(La, Ta) co-doped monoclinic Hf0.5Zr0.5O2 (P21/c) with 6.25% La and 6.25% Ta on the cation sites, stress-free, one quasi-random Hf14Zr14La2Ta2O64 cell by r2SCAN+rVV10 → average Z*_Born(La) 4.33 e, average Z*_Born(Hf) 5.20 e, average Z*_Born(Zr) 5.29 e, average Z*_Born(Ta) 6.29 e, average Z*_Born(O) -2.63 e
La-doped monoclinic HfO2 (P21/c) with La on 12.5% of cation sites and charge-compensating vacancies on 3.12% of O sites, clamped to the polar phase's (001) plane at -2% biaxial strain, in its own lowest orientation, one quasi-random Hf28La4O62 cell by r2SCAN+rVV10 → average Z*_Born(La) 4.29 e, average Z*_Born(Hf) 5.10 e, average Z*_Born(O) -2.58 e
lanthanum-doped HfO2 in the polar Pca2_1 phase, La on 6.25% of cation sites with compensating V_O on 1.56% of O sites, (001) film at +3% biaxial strain, one quasi-random Hf30La2O63 cell by r2SCAN+rVV10 → average Z*_Born(La) 4.24 e, average Z*_Born(Hf) 5.18 e, average Z*_Born(O) -2.60 e
tetragonal (P42/nmc) Hf0.5Zr0.5O2 with La on 3.12% of the cation sites, Ga on 3.12% of the cation sites and compensating vacancies on 1.56% of the O sites, stress-free, one quasi-random Hf15Zr15LaGaO63 cell by r2SCAN+rVV10 (remark: the cell is held, and may deform if free) → average Z*_Born(La) 4.23 e, average Z*_Born(Hf) 5.28 e, average Z*_Born(Zr) 5.35 e, average Z*_Born(Ga) 3.26 e, average Z*_Born(O) -2.65 e
lanthanum-doped ZrO2 in the polar Pca2_1 phase, La on 6.25% of cation sites with compensating V_O on 1.56% of O sites, (111) film at -1% biaxial strain, one quasi-random Zr30La2O63 cell by r2SCAN+rVV10 → average Z*_Born(La) 4.33 e, average Z*_Born(Zr) 5.35 e, average Z*_Born(O) -2.69 e
La+Mo co-substituted ZrO2 with the tetragonal P42/nmc structure (cation-site fractions: 6.25% La, 3.12% Mo), stress-free, one quasi-random Zr29La2MoO64 cell by r2SCAN+rVV10 → average Z*_Born(La) 4.29 e, average Z*_Born(Zr) 5.45 e, average Z*_Born(Mo) 5.83 e, average Z*_Born(O) -2.70 e
(La, P) co-doped monoclinic HfO2 (P21/c) with 9.38% La and 9.38% P on the cation sites, stress-free, one quasi-random Hf26La3P3O64 cell by r2SCAN+rVV10 → average Z*_Born(La) 4.28 e, average Z*_Born(Hf) 5.11 e, average Z*_Born(P) 4.05 e, average Z*_Born(O) -2.47 e
(La, V) co-doped monoclinic ZrO2 (P21/c) with 6.25% La and 6.25% V on the cation sites, stress-free, one quasi-random Zr28La2V2O64 cell by r2SCAN+rVV10 → average Z*_Born(La) 4.37 e, average Z*_Born(Zr) 5.35 e, average Z*_Born(V) 5.44 e, average Z*_Born(O) -2.65 e
La-doped monoclinic HfO2 (P21/c) with 6.25% of cation sites doped, charge-compensating O vacancies on 1.56% of O sites and uncompensated O vacancies on a further 1.56%, stress-free, one quasi-random Hf30La2O62 cell by r2SCAN+rVV10 → average Z*_Born(La) 3.99 e, average Z*_Born(Hf) 5.09 e, average Z*_Born(O) -2.59 e
tetragonal (P42/nmc) Hf0.5Zr0.5O2 doped with La on 6.25% of the cation sites, with compensating vacancies on 1.56% and uncompensated vacancies on 3.12% of the O sites, stress-free, one quasi-random Hf15Zr15La2O61 cell by r2SCAN+rVV10 (remark: the tetragonal cell is distorted, and is tetragonal only on average) → average Z*_Born(La) 4.33 e, average Z*_Born(Hf) 5.26 e, average Z*_Born(Zr) 5.14 e, average Z*_Born(O) -2.70 e
La-doped tetragonal (P42/nmc) Hf0.5Zr0.5O2 with La on 6.25% of cation sites and compensating vacancies on 1.56% of O sites, clamped to the polar phase's (001) plane at -1% biaxial strain, in its own lowest orientation, one quasi-random Hf15Zr15La2O63 cell by r2SCAN+rVV10 (remark: the tetragonal cell is distorted, and is tetragonal only on average) → average Z*_Born(La) 4.28 e, average Z*_Born(Hf) 5.27 e, average Z*_Born(Zr) 5.37 e, average Z*_Born(O) -2.67 e
polar Pca2₁ phase of ZrO2 with 6.25 cat.% La and 6.25 cat.% Ta, (001) film at 0% biaxial strain, one quasi-random Zr28La2Ta2O64 cell by r2SCAN+rVV10 → average Z*_Born(La) 4.36 e, average Z*_Born(Zr) 5.39 e, average Z*_Born(Ta) 6.29 e, average Z*_Born(O) -2.69 e
La+Ta co-substituted HfO2 with the tetragonal P42/nmc structure (cation-site fractions: 6.25% La, 6.25% Ta), clamped to the polar phase's (001) plane at -2% biaxial strain, in its own lowest orientation, one quasi-random Hf28La2Ta2O64 cell by r2SCAN+rVV10 (remark: the tetragonal cell is distorted, and is tetragonal only on average) → average Z*_Born(La) 4.26 e, average Z*_Born(Hf) 5.22 e, average Z*_Born(Ta) 6.11 e, average Z*_Born(O) -2.61 e
P21/c ZrO2 co-doped with 6.25% La and 6.25% Gd on the cation sublattice, charge-compensated by vacancies on 3.12% of O sites, stress-free, one quasi-random Zr28La2Gd2O62 cell by r2SCAN+rVV10 → average Z*_Born(La) 4.26 e, average Z*_Born(Zr) 5.24 e, average Z*_Born(Gd) 4.07 e, average Z*_Born(O) -2.63 e
(La, Ta) co-doped monoclinic HfO2 (P21/c) with 3.12% La and 3.12% Ta on the cation sites, stress-free, one quasi-random Hf30LaTaO64 cell by r2SCAN+rVV10 → average Z*_Born(La) 4.30 e, average Z*_Born(Hf) 5.15 e, average Z*_Born(Ta) 6.19 e, average Z*_Born(O) -2.58 e
monoclinic (P21/c) ZrO2 with La on 12.5% of the cation sites and Nb on 12.5% of the cation sites, stress-free, one quasi-random Zr24La4Nb4O64 cell by r2SCAN+rVV10 → average Z*_Born(La) 4.32 e, average Z*_Born(Zr) 5.37 e, average Z*_Born(Nb) 6.34 e, average Z*_Born(O) -2.68 e
La–Ce co-doped polar o-phase ZrO2 (Pca2_1) with La on 12.5% and Ce on 6.25% of cation sites, compensated by vacancies on 3.12% of O sites, stress-free, one quasi-random Zr26La4Ce2O62 cell by r2SCAN+rVV10 (remark: the polar phase is strongly distorted) → average Z*_Born(La) 4.27 e, average Z*_Born(Zr) 5.39 e, average Z*_Born(Ce) 5.32 e, average Z*_Born(O) -2.71 e
monoclinic La:ZrO2 (space group P21/c) with 12.5% La on the cation sublattice, 3.12% compensating vacancies on the O sublattice and sequential dopant filling of adjacent cation layers perpendicular to the polar phase's c axis, stress-free, Zr28La4O62 cell by r2SCAN+rVV10 → average Z*_Born(La) 4.32 e, average Z*_Born(Zr) 5.27 e, average Z*_Born(O) -2.66 e
polar orthorhombic ZrO2 doped with 6.25% La (cation-site basis) with both compensating (1.56%) and uncompensated (1.56%) vacancies on the O sites, stress-free, one quasi-random Zr30La2O62 cell by r2SCAN+rVV10 (remark: the gap is narrow, which makes responses unsure) → average Z*_Born(La) 3.97 e, average Z*_Born(Zr) 5.34 e, average Z*_Born(O) -2.71 e
3.12 cat.% La + 3.12 cat.% Gd co-doped tetragonal Hf0.5Zr0.5O2 (P42/nmc) with compensating O vacancies on 1.56% of O sites, stress-free, one quasi-random Hf15Zr15LaGdO63 cell by r2SCAN+rVV10 (remark: the tetragonal cell is distorted, and is tetragonal only on average; the cell is held, and may deform if free) → average Z*_Born(La) 4.17 e, average Z*_Born(Hf) 5.25 e, average Z*_Born(Zr) 5.35 e, average Z*_Born(Gd) 4.07 e, average Z*_Born(O) -2.66 e
La+Ta co-substituted ZrO2 with the tetragonal P42/nmc structure (cation-site fractions: 6.25% La, 6.25% Ta), stress-free, one quasi-random Zr28La2Ta2O64 cell by r2SCAN+rVV10 → average Z*_Born(La) 4.28 e, average Z*_Born(Zr) 5.45 e, average Z*_Born(Ta) 6.12 e, average Z*_Born(O) -2.71 e
polar orthorhombic (Pca21) HfO2 with La on 6.25% of the cation sites, Ce on 3.12% of the cation sites and compensating vacancies on 1.56% of the O sites, stress-free, one quasi-random Hf29La2CeO63 cell by r2SCAN+rVV10 → average Z*_Born(La) 4.29 e, average Z*_Born(Hf) 5.20 e, average Z*_Born(Ce) 5.40 e, average Z*_Born(O) -2.62 e
polar Pca2₁ phase of Hf0.5Zr0.5O2 with 6.25 cat.% La and 6.25 cat.% Ta, (001) film at -2% biaxial strain, one quasi-random Hf14Zr14La2Ta2O64 cell by r2SCAN+rVV10 → average Z*_Born(La) 4.38 e, average Z*_Born(Hf) 5.27 e, average Z*_Born(Zr) 5.36 e, average Z*_Born(Ta) 6.25 e, average Z*_Born(O) -2.66 e
La–Y co-doped polar o-phase ZrO2 (Pca2_1) with La on 3.12% and Y on 3.12% of cation sites, compensated by vacancies on 1.56% of O sites, stress-free, one quasi-random Zr30LaYO63 cell by r2SCAN+rVV10 → average Z*_Born(La) 4.26 e, average Z*_Born(Zr) 5.35 e, average Z*_Born(Y) 4.02 e, average Z*_Born(O) -2.68 e
tetragonal (P42/nmc) HfO2 with La on 3.12% of the cation sites, Al on 3.12% of the cation sites and compensating vacancies on 1.56% of the O sites, stress-free, one quasi-random Hf30LaAlO63 cell by r2SCAN+rVV10 (remark: the tetragonal cell is distorted, and is tetragonal only on average) → average Z*_Born(La) 4.14 e, average Z*_Born(Hf) 5.22 e, average Z*_Born(Al) 3.20 e, average Z*_Born(O) -2.60 e
monoclinic (P21/c) ZrO2 with La on 6.25% of the cation sites and Nb on 6.25% of the cation sites, clamped to the polar phase's (001) plane at +2% biaxial strain, in its own lowest orientation, one quasi-random Zr28La2Nb2O64 cell by r2SCAN+rVV10 → average Z*_Born(La) 4.34 e, average Z*_Born(Zr) 5.33 e, average Z*_Born(Nb) 6.31 e, average Z*_Born(O) -2.67 e
polar orthorhombic (Pca21) HfO2 with La on 3.12% of the cation sites and Nb on 3.12% of the cation sites, stress-free, one quasi-random Hf30LaNbO64 cell by r2SCAN+rVV10 → average Z*_Born(La) 4.34 e, average Z*_Born(Hf) 5.22 e, average Z*_Born(Nb) 6.14 e, average Z*_Born(O) -2.61 e
P21/c-phase ZrO2 with 6.25% of the cation sites taken by La and 3.12% of the anion sites taken by F, stress-free, one quasi-random Zr30La2O62F2 cell by r2SCAN+rVV10 → average Z*_Born(La) 4.34 e, average Z*_Born(Zr) 5.28 e, average Z*_Born(O) -2.64 e, average Z*_Born(F) -1.57 e